Computed values

| Formula | Symmetry | System | Functional | Remark | Result |
|---|---|---|---|---|---|
| Nb2GaC (niobium gallium carbide) | R-3m | In_Ga, 1/7 substitution | DFT-r2SCAN | - | lattice parameter along the a axis 3.152 Å; c-axis length 20.67 Å; mean dopant–neighbour distance over the 12 closest atoms 3.054 Å; ΔV_atom/V_atom 1.444 % |
| Tl2LiAgIBrCl2 | Pmm2 | - | DFT-PBEsol | - | average high-frequency dielectric constant 5.042; long-wavelength refractive index n_∞ averaged over polarisation directions 2.245 |
| RbCaCl3 (rubidium calcium trichloride) | R3c | (11-20) face, 15.1-Å-thick slab | PBEsol+D3 | - | conduction band minimum below the vacuum level 1.84 eV |
| cubic perovskite BaFeO3 | - | Cl_O, 1/24 substitution | DFT (LDA) | - | N(E) within ~0.4 eV of E_F 0.314 states/eV per atom; spin polarization ratio near the Fermi energy -35.85 % |
| CsSrCaO6I | R3 | - | HLE16 | doubtful | hole effective mass m_h* harmonically averaged over directions 4.760 m₀ |
| Hf2Ru | P4/mmm | - | PET-MAD-S 1.6 (machine-learned potential) | - | atomic volume 18.7 Å³ per atom |
| TaNiAl2 | P4/mmm | - | SevenNet-l3i5 (machine-learned potential) | - | atomic volume 14.7 Å³ per atom |
| chalcopyrite zinc germanium diarsenide | - | W_Zn, 1/8 substitution | r²SCAN+rVV10 | - | computed energy separation between the highest filled and lowest empty states 0.119 eV |